Simulation summary

[r²SCAN+D3(BJ)] AgCd2AlS4 [Ama2] (remark: doubtful: it includes the strain energy of another functional's geometry): formation energy from the elements = -0.8 eV per atom
[r²SCAN+rVV10] NbCoSi [P4/nmm] (remark: doubtful: it includes the strain energy of another functional's geometry): formation energy from the elements = -0.7 eV per atom
[TM] Hf2Ni [I4/mcm] (remark: doubtful: it includes the strain energy of another functional's geometry): formation energy from the elements = -0.3 eV per atom
[MACE-MPA-0 (machine-learned potential)] orthorhombic Nb2WSiGe [Pmc2_1, No. 26]: formation energy from the elements = -0.4 eV per atom